We ran r2SCAN ΔSCF on r2SCAN+rVV10 geometries on a surface Ru atom (bonded to 6 Al and 4 Ru, and to O of the adsorbate; 0.1 Å above the adsorbate-free surface's top heavy atom) beside intact adsorbed iPrOH on pristine RuAl (110) facet (areal coverage of 1.00 per square nanometer) (remark: its lab check passed, but had no case like this) and found that its core-level Ru 3d5/2 binding-energy shift (relative to the substrate's own line) is 0.13 eV, its initial-state part of the Ru 3d5/2 shift (relative to the substrate's own line) is 0.27 eV and its final-state (screening) part of the Ru 3d5/2 shift (relative to the substrate's own line) is -0.14 eV.